DFT results

Formula, System, Method, Remark, "Reaction energy relative to isolated adsorbed species, without coadsorbate interactions [eV]"
the reaction SiBr* → Br* + Si* on Mo(110) precovered with 14.3 Si per nm², 1.12 nm² cell, RPBE//rev-vdW-DF2, "not checked against measurements; the surface itself rearranges; the layer rearranges into a higher form than its reference, and a lower one may exist", 0.13